Computed values

| Crystal | Space group | System | Theory | Remark | Result | experiment |
|---|---|---|---|---|---|---|
| FLuMoO4 | P-1 | - | HSE06 | - | lowest optical phonon at the zone centre (negative if imaginary) 69.22 cm⁻¹ | - |
| Cd3CsLiO4 | Cm | - | MACE-MPA-0 (machine-learned potential) | - | lowest optical phonon at the zone centre (negative if imaginary) 47.46 cm⁻¹ | - |
| W2Co3Al | Cmmm | - | EAM (force field) | - | lowest optical phonon at the zone centre (negative if imaginary) 39.06 cm⁻¹ | - |
| CaCu2Sn | R-3m | constrained to the CaPd2Sn lattice | HSE06 | - | lowest optical phonon at the zone centre (negative if imaginary) 41.41 cm⁻¹ | - |
| TiMo2Si2C5 | R3m | +2% biaxial strain in the (0001) plane, other dimensions held | PBEsol | - | lowest optical phonon at the zone centre (negative if imaginary) 63.44 cm⁻¹ | - |
| SiTiZn2 | P4/mmm | +1% equibiaxial strain in (001) | LDA | - | lowest optical phonon at the zone centre (negative if imaginary) 157.6 cm⁻¹ | - |
| Cd2MgS3 | P-3m1 | +3% equibiaxial strain in (0001) | r2SCAN | - | lowest optical phonon at the zone centre (negative if imaginary) 74.05 cm⁻¹; mean electronic relative permittivity 6.713; long-wavelength refractive index (mean over directions) 2.591 | - |
| BBrCd2ClCsO3 | R3 | - | MACE-MPA-0 (machine-learned potential) | - | lowest optical phonon at the zone centre (negative if imaginary) 15.33 cm⁻¹ | - |
| AsCl5Rb2 | I4mm | constrained to the Rb2AsBr5 lattice | r2SCAN | - | lowest optical phonon at the zone centre (negative if imaginary) 18.72 cm⁻¹; mean electronic relative permittivity 2.518; long-wavelength refractive index (mean over directions) 1.587; birefringence (extraordinary less ordinary index) -0.140 | - |
| AlCu2Ti | P4mm | - | MACE-MPA-0 (machine-learned potential) | - | lowest optical phonon at the zone centre (negative if imaginary) 153.6 cm⁻¹ | - |
| Pb2ZnO2Br2 | C2/m | on the lattice of Pb2ZnO2I2 | LDA | - | lowest optical phonon at the zone centre (negative if imaginary) 50.32 cm⁻¹ | - |
| ordered AlP0.4Sb0.6 | I-4m2 | - | r2SCAN | - | lowest optical phonon at the zone centre (negative if imaginary) 60.63 cm⁻¹; mean lattice thermal conductivity at 300 K 30.11 W/(m K); lattice thermal conductivity across the c axis at 300 K 35.62 W/(m K); mean lattice thermal conductivity at 300 K with a single isotope of each element 30.81 W/(m K) | - |
| SeTa2 | P4/nmm | uniaxial strain ε = +2.4% along [100] | r2SCAN+D3(BJ) | - | lowest optical phonon at the zone centre (negative if imaginary) 44.34 cm⁻¹ | - |
| AuNb7 | P4/mmm | external pressure of 8 GPa | GFN1-xTB (tight binding) | - | lowest optical phonon at the zone centre (negative if imaginary) 69.17 cm⁻¹ | - |
| ordered In0.2Al0.8P | R3m | +1% equibiaxial strain in (0001) | r2SCAN | - | lowest optical phonon at the zone centre (negative if imaginary) 56.25 cm⁻¹; mean lattice thermal conductivity at 300 K 38.60 W/(m K); lattice thermal conductivity across the c axis at 300 K 50.65 W/(m K); mean lattice thermal conductivity at 300 K with a single isotope of each element 38.66 W/(m K) | - |
| K2NiF4-type Ca2SiO4 | I4/mmm | - | PBEsol | - | lowest optical phonon at the zone centre (negative if imaginary) 193.1 cm⁻¹; mean lattice thermal conductivity at 300 K 13.58 W/(m K); lattice thermal conductivity across the c axis at 300 K 14.82 W/(m K); lattice thermal conductivity along the c axis at 300 K 11.09 W/(m K); mean lattice thermal conductivity at 300 K with a single isotope of each element 13.75 W/(m K) | - |
| CoMnNiPt | Pmmm | +1.5% equibiaxial strain in (001) | MACE-MPA-0 (machine-learned potential) | - | lowest optical phonon at the zone centre (negative if imaginary) 139.1 cm⁻¹ | - |
| alpha-SSn | Pnma | -2% equibiaxial strain in (100) | PBEsol | doubtful: it relaxed to a cell whose proportions differ from the given one's by over 8% | lowest optical phonon at the zone centre (negative if imaginary) 33.37 cm⁻¹ | - |
| B4NbV4 | I4/m | - | r2SCAN | - | lowest optical phonon at the zone centre (negative if imaginary) 139.5 cm⁻¹ | - |
| In3Ni3Rh3ScY2 | Imm2 | +0.5% equibiaxial strain in (010) | r2SCAN | - | lowest optical phonon at the zone centre (negative if imaginary) 55.34 cm⁻¹ | - |
| Ba4HIN2 | R-3m | uniaxial strain ε = +0.75% along [0001] | r2SCAN | - | lowest optical phonon at the zone centre (negative if imaginary) 23.99 cm⁻¹; mean electronic relative permittivity 5.656; long-wavelength refractive index (mean over directions) 2.378 | - |
| AlO4V | Cmcm | - | SevenNet-0+D3(BJ) (machine-learned potential) | - | lowest optical phonon at the zone centre (negative if imaginary) 159.4 cm⁻¹ | - |
| Al4O7Sr | C2/c | - | PBEsol | - | lowest optical phonon at the zone centre (negative if imaginary) 96.32 cm⁻¹; mean electronic relative permittivity 2.842; long-wavelength refractive index (mean over directions) 1.686 | refractive index = 1.614 (at 589 nm, least principal value) |
| F3I | Cmc21 | external pressure of 1 GPa | LDA | doubtful: it relaxed to a cell whose proportions differ from the given one's by over 8% | lowest optical phonon at the zone centre (negative if imaginary) 100.5 cm⁻¹ | - |
| HfZrHgIn | I4/mmm | at 15 GPa | SevenNet-0 (machine-learned potential) | - | lowest optical phonon at the zone centre (negative if imaginary) 85.15 cm⁻¹ | - |
| Al5As4Bi4Ga3 | R3m | - | PET-OMAD-S (machine-learned potential) | metallic, and in good metals electrons carry most of the heat; the lattice part leaves out scattering by electrons, so may be too high | lowest optical phonon at the zone centre (negative if imaginary) 20.03 cm⁻¹; mean lattice thermal conductivity at 300 K 4.482 W/(m K); lattice thermal conductivity across the c axis at 300 K 5.356 W/(m K); lattice thermal conductivity along the c axis at 300 K 2.736 W/(m K); mean lattice thermal conductivity at 300 K with a single isotope of each element 4.499 W/(m K) | - |
| GaMgRu | Pmmm | +2.4% (100) biaxial strain, out-of-plane dimension fixed | vdW-DF-C09 | - | lowest optical phonon at the zone centre (negative if imaginary) 140.6 cm⁻¹ | - |
| O4PtTe | I-4 | - | PBEsol | - | lowest optical phonon at the zone centre (negative if imaginary) 136.4 cm⁻¹ | - |
| CdLiNaO2 | P3m1 | +3% (11-20) biaxial strain, out-of-plane dimension fixed | r2SCAN | - | lowest optical phonon at the zone centre (negative if imaginary) 112.5 cm⁻¹; mean electronic relative permittivity 3.911; long-wavelength refractive index (mean over directions) 1.978 | - |
| NbTaV | Imma | +4.5% shear strain between [100] and [001] | SevenNet-l3i5 (machine-learned potential) | - | lowest optical phonon at the zone centre (negative if imaginary) 72.97 cm⁻¹ | - |
| Ag2LaMg | R-3m | - | PET-OMAD-S (machine-learned potential) | - | lowest optical phonon at the zone centre (negative if imaginary) 83.58 cm⁻¹ | - |
| Ba2O3Sr | Cmcm | external pressure of 4.5 GPa | r2SCAN | - | lowest optical phonon at the zone centre (negative if imaginary) 95.25 cm⁻¹; mean electronic relative permittivity 4.117; long-wavelength refractive index (mean over directions) 2.029 | - |